Calculated properties

formula, space group, functional, spontaneous electric polarisation (Ps) [μC/cm²], "barrier height for polarisation switching, upper bound [meV/atom]", upper bound on the polar well depth [meV/atom], upper bound on the theoretical polarization switching field [MV/cm], excess energy of the non-polar reference phase over the polar crystal [meV/atom]
Ca4Al2Si2O11, C2, r2SCAN meta-GGA, 9.2, 8.0, 8.0, 20.0, 8.0